* Cr2O8Sr3 (space group C2, monoclinic), (100) surface, 4.3 Å thick film: hybrid DFT (HSE06) magnetic moment per atom 0.15 Bohr magnetons per atom
* PtNi6Zn2 (space group C2/m): hybrid DFT (HSE06) electronic density of states near the Fermi level (within about 0.2 eV) 0.365 states/eV per atom, spin polarisation near the Fermi level -36.10 %, max. atomic spin moment ms 0.860 μ_B